Within r²SCAN+rVV10, a surface Zr atom (bonded to 6 O, and to Cl of the adsorbate; 1.5 Å below the adsorbate-free surface's top heavy atom) beside reacted SOCl2 (split into OS (on O and Zr), HCl (with H from the slab, on Zr) and Cl (on Zr)) on hydroxylated (-111) surface of monoclinic ZrO2 with 4.5 bridging OH groups per nm² (coverage 0.75 per nm²) (remark: other products may be lower) is found to have a minimum Zr–O bond length of 2.06 Å, a d_max(Zr–O) of 2.34 Å and a surface–adsorbate Zr–Cl bond length of 2.64 Å.